Simulation summary

| crystal | system | theory | remark | activation enthalpy ΔH‡ at 298 K for the singlet pathway from isolated reactants [kJ mol⁻¹] |
|---|---|---|---|---|
| gas-phase oxidative addition Pt(CH3)2(cod) + H2 → PtH2(CH3)2(cod) | cod: 1,5-cyclooctadiene | PW6B95-D3(BJ)//ωB97X-D3(BJ) | the same calculation in ωB97M-V missed its lab check on activation energies | 114.4 |